Simulation summary

r²SCAN on PBEsol geometries predicts that rhodium atoms randomly occupying iridium lattice sites in Ir [Fm-3m] (concentration of 25.0 per 100 host sites) has an approximate relative contribution of iridium to the PDOS at EF of 71 % and an approximate relative contribution of rhodium to the PDOS at EF of 29 %.
r²SCAN on PBEsol geometries gives sulfur atoms randomly occupying silicon lattice sites in NiSi [Pnma] (12.0 defects per 100 lattice sites, i.e. 24% of the Si sublattice) an approximate relative contribution of nickel to the PDOS at EF of 79 %, an approximate relative contribution of silicon to the PDOS at EF of 13 % and an approximate relative contribution of sulfur to the PDOS at EF of 9 %.